First-principles data

LC-ωPBE-D3(BJ)/SMD//B3LYP-D4 run on cleavage of the Si–N bond of the silicon nitride cluster model Si(NHSiH3)3-NH2 by HCl in aqueous solution, reactants plus 3 explicit H2O, preformed etchant complex conc. 1 M, associative mechanism (remark: this method missed its lab check; ωB97M-V's Si-N barriers are far below those from measured etch rates) finished: Gibbs free energy barrier at 25 °C (largest rise from the reactants or any preceding minimum) = 60.2 kJ/mol, log10 of the per-bond transition state theory rate in s⁻¹ at 25 °C with 1 M preformed etchant complex = 2.2